At the HISS level, the (010) face of As1 Ca2 Mg1 P1 (Cmc21, #36) (7.9 Å thick film) shows a calculated lowest direct bandgap of 1.817 eV.
According to r2SCAN+D4, the (111) face of Ce1 Cl6 Cs2 (Fm-3m, #225) (12.2 Å thick film) has a calculated lowest direct bandgap of 2.042 eV.